Calculated properties

Boltzmann equation in r2SCAN run on W2SbAs3O12 [Pm] finished: share of the lattice thermal conductivity that is tunnelling between modes at 300 K by the Boltzmann equation in r2SCAN = 6.72 %, ratio of the best direction's lattice thermal conductivity to the worst's at 300 K by the Boltzmann equation in r2SCAN = 1.79, lattice thermal conductivity in its worst direction at 300 K by the Boltzmann equation in r2SCAN = 4.01 W/(m K), mean width of the phonons, as a share of their frequency, at 300 K by the Boltzmann equation in r2SCAN = 1.75 %, mean lattice thermal conductivity at 300 K by the Boltzmann equation in r2SCAN = 5.18 W/(m K)
r2SCAN run on InAlP2 [P-4m2], (112) surface plane finished: surface energy = 0.9 J/m²